Computed values

LDA gives a (11-20) slab of ZrNiGe in P6<sub>3</sub>mc (8.1 Å thick) (remark: doubtful: it includes the strain energy of another functional's geometry) a surface energy of 2.5 J/m2.

PBEsol predicts that a (100) slab of SrInAlTe<sub>4</sub> in P4/nbm (4.1 Å thick) has a surface energy of 0.2 J/m2.

rMS-RPBEl gives a (11-20) slab of InSnSb in P3m1 (4.3 Å thick) (remark: doubtful: it includes the strain energy of another functional's geometry) a surface energy of 0.3 J/m2.

HSEsol+SOC predicts that a (010) slab of VNiGe in P2<sub>1</sub>/m (6.1 Å thick) (remark: doubtful: it includes the strain energy of another functional's geometry) has a surface energy of 2.5 J/m2.

LDA gives a (11-20) slab of RbMoTeO<sub>6</sub> in P312 (5.3 Å thick) (remark: doubtful: it includes the strain energy of another functional's geometry) a surface energy of 0.6 J/m2.

PET-OMat-S (machine-learned potential) gives a (100) slab of CdZn<sub>4</sub>Te<sub>5</sub> in I-4 (4.9 Å thick) a surface energy of 0.3 J/m2.

r2SCAN gives a (11-20) slab of SrAuP in P-6m2 (8.5 Å thick) a surface energy of 0.8 J/m2.

MS-PBEl gives the (101) surface of Rh4CoAl5 in P4/mmm (11.6 Å film) (remark: doubtful: it includes the strain energy of another functional's geometry) a surface energy of 2.9 J/m2.